We ran r²SCAN+D3(BJ) on scheelite-type ScVO4(001) surface (I4_1/a) (film 10.5 angstroms in thickness) and found that its CBM depth below vacuum is 5.33 eV.